Simulation summary

Task: estimate the hybrid DFT (HSE06) result for Li3Zr3PdPt2Ga3 (Imm2, orthorhombic) (remark: doubtful: it includes the strain energy of another functional's geometry).
Answer: energy relative to the composition-weighted average of LiZrPtGa and LiZrPdGa in their F-43m forms 0.544 meV atom⁻¹